Calculated properties

Within rev-vdW-DF2, NH adsorbed on Al/Cu-terminated η2-CuAl(001) (axes b < c < a) is found to have a Bader net charge Q_ads of -1.49 e, an adsorption-induced work function change at a coverage of one adsorbate per 1.23 nm² of 0.05 eV and a largest harmonic frequency of the adsorbed species of 3384 1/cm.